DFT results

Task: estimate the r²SCAN+rVV10 result for a surface O atom (bonded to Si, and to Si of the adsorbate; 0.4 Å below the adsorbate-free surface's top heavy atom) beside the adsorbed product of the step O-H* + SiMe3Cl → O-SiMe3* + HCl on amorphous SiO2 bearing 4.1 OH groups per square nanometer (coverage 0.69 × 10¹⁴ cm⁻²) (remark: one small patch, and a learned potential made the glass; the surface is metastable, as it has a lower form; the product may have lower forms).
Answer: internuclear distance of the oxygen-silicon bond 1.59 angstrom and O–Si bond length to the adsorbate 1.65 angstrom